compound  system  functional  work function [eV]
Tm  (001) film, about 8 Å thick, with Y for the outermost Tm  GGA-PBEsol  3.01